Calculated properties

Crystal & Symmetry & System & Method & Remark & Mean phonon-defect scattering rate τ⁻¹ at a frequency of 2 THz [ns⁻¹] & Mean phonon-defect scattering rate τ⁻¹ at a frequency of 3 THz [ns⁻¹] & Mean phonon-defect scattering rate τ⁻¹ at a frequency of 4 THz [ns⁻¹] & Mean phonon-defect scattering rate τ⁻¹ at a frequency of 6 THz [ns⁻¹] & Mean phonon-defect scattering rate τ⁻¹ at a frequency of 8 THz [ns⁻¹] & Mean phonon-defect scattering rate τ⁻¹ at a frequency of 12 THz [ns⁻¹] \\
\hline
3C-SiC & F-43m, #216 & boron in an interstitial position (B_i), charge state +3, free-carrier scattering neglected, defect concentration 1 × 10²⁰ cm⁻³ & PBEsol (partly with r2SCAN force constants) + T-matrix and Boltzmann transport & the same calculation in r2SCAN missed its lab check on dopants that give free carriers; the defect's scattering is probably a little low & 0.029 & 0.18 & 0.71 & 6.5 & 68 & 180 \\